1. Ti₃SBr₆Cl (P3m1): r2SCAN+U+rVV10 nearest neighbours (Ti–S) 2.41 Å, nearest neighbours (Ti–Br) 2.59 Å, nearest neighbours (Ti–Cl) 2.59 Å
2. Pa2H2Te3 (Immm): r2SCAN nearest neighbours (Pa–H) 2.19 Å, nearest neighbours (H–Te) 2.94 Å, nearest neighbours (Pa–Te) 3.14 Å
3. intermetallic La₆NiSn₂ (Fm-3m): r2SCAN nearest neighbours (La–Ni) 2.66 Å, nearest neighbours (La–Sn) 3.67 Å
4. As₂TeSeI₂ (Pm): r2SCAN+rVV10 nearest neighbours (As–Se) 2.51 Å, nearest neighbours (As–Te) 2.70 Å, nearest neighbours (As–I) 3.00 Å
5. NpAsTe (P2₁/m): r2SCAN+rVV10 nearest neighbours (As–As) 2.74 Å, nearest neighbours (Np–As) 3.07 Å, nearest neighbours (Np–Te) 3.13 Å
6. Ba2MgIn (Imm2): r2SCAN nearest neighbours (Mg–In) 2.95 Å, nearest neighbours (Ba–In) 3.70 Å
7. potassium lithium lead fluoride (K₃Li₂PbF₉) (P-3m1): r2SCAN nearest neighbours (Li–F) 1.88 Å, nearest neighbours (Pb–F) 2.07 Å, nearest neighbours (K–F) 2.64 Å
8. hcp metallic rhodium: r2SCAN nearest neighbours (Rh–Rh) 2.68 Å
9. intermetallic Y₂MgIn₂ (P4/mbm): r2SCAN nearest neighbours (In–In) 2.90 Å, nearest neighbours (Mg–In) 2.99 Å, nearest neighbours (Y–In) 3.14 Å
10. intermetallic MgRhCu₂ (P4/mmm): r2SCAN nearest neighbours (Cu–Cu) 2.62 Å, nearest neighbours (Mg–Rh) 2.62 Å
11. intermetallic V₅CrGa₂ (I4/mmm): r2SCAN nearest neighbours (V–Cr) 2.54 Å, nearest neighbours (V–V) 2.54 Å, nearest neighbours (V–Ga) 2.65 Å
12. La4Cu (I4/m): r2SCAN nearest neighbours (La–Cu) 3.13 Å
13. potassium sodium lead arsenide (KNaPb₂As₂) (P3m1): r2SCAN+rVV10 nearest neighbours (Pb–As) 2.81 Å, nearest neighbours (Na–As) 2.97 Å, nearest neighbours (K–As) 3.21 Å
14. Mg3Cu5 (Cmmm): r2SCAN nearest neighbours (Mg–Cu) 2.57 Å, nearest neighbours (Cu–Cu) 2.65 Å
15. indium vanadium oxide (In₂VO₅) (Cmcm): r2SCAN+U nearest neighbours (V–O) 1.83 Å, nearest neighbours (In–O) 2.05 Å
16. nickel ruthenium silicide (Ni₃RuSi₄) (Pm): r2SCAN nearest neighbours (Ni–Si) 2.28 Å, nearest neighbours (Ru–Si) 2.34 Å